bare, unpassivated amorphous Al2O3, C atom (in CH3; bonded to 3 H, and to Al of the surface) of reacted GaMe3 (split into C2H6Ga (on O) and CH3 (on Al)), coverage = 0.90/nm2
functional: r2SCAN+rVV10
remark: one small patch, and a learned potential made the glass; other products may be lower
distance from C to its nearest bonded H neighbour: 1.09 Å
d_max(C–H): 1.10 Å
C–Al bond length to the surface: 1.95 Å
z − z(top heavy atom of the adsorbate-free surface): 1.6 Å

fluorinated m-HfO2(-111) at a coverage of 18.3 F atoms nm⁻², C atom (bonded to 3 H and C; 1.4 Å above the adsorbate-free surface's top heavy atom) of intact adsorbed ZnEt2, coverage = 0.76/nm2
functional: r2SCAN+rVV10
remark: the surface is metastable, as it has a lower form; a bond of the surface opens
distance from C to its nearest bonded H neighbour: 1.09 Å
d_max(C–H): 1.10 Å
d(C–C): 1.53 Å

bare Cu(100), C atom (in CH3; bonded to 3 H, and to 2 Cu of the surface) of the adsorbed product of the step AlMe3 → AlMe2* + Me*, coverage 0.99 per nm²
functional: r2SCAN+rVV10
remark: the product may have lower forms
distance from C to its nearest bonded H neighbour: 1.09 Å
d_max(C–H): 1.11 Å
shortest C–Cu bond length to the surface: 2.06 Å
d_max(C–Cu) to the surface: 2.16 Å
z − z(top heavy atom of the adsorbate-free surface): 1.8 Å